First-principles data

When a C atom (bonded to H and 2 C, and to Mo of the surface; C-C 1.43 to 1.45 Å, C-surface Mo 2.55 Å; one of 3 alike) of intact adsorbed benzene on clean Mo(110) (at a coverage of 0.89/nm²) is calculated with PBEsol ΔSCF on r2SCAN+rVV10 geometries (remark: its lab check passed, but had no case like this), the core-level C 1s binding energy (from the Fermi level, calibrated to one measured line) is 284.63 eV.